Calculated properties

Cs2Pb2S3 [P21/c] / r2SCAN+rVV10 / barycentre of the filled part of the S 3p band referenced to the valence band edge E_v -1.79 eV
KLi3O2 [P21/c] / DFT-r2SCAN / average volume per atom 11.4 A^3/atom
trigonal TlHgNpBr₆ [P312] / r2SCAN+rVV10 / valence-band separation E_v1 − E_v2 within the VBM spin channel 0.03 eV
monoclinic Rb₂PaCl₇ [C2/c] / r2SCAN+rVV10 / average QTAIM atomic volume of Rb 28.1 Å³ / average QTAIM atomic volume of Pa 17.4 Å³ / average QTAIM atomic volume of Cl 30.3 Å³